{"formula": "LuScO3", "sg": "R3c", "xc": "r2SCAN", "formation energy [eV/atom]": -3.82}
{"formula": "bismuth scandium hafnium oxide (BiScHf2O8)", "sg": "P2, #3", "xc": "r2SCAN", "formation energy [eV/atom]": -2.95}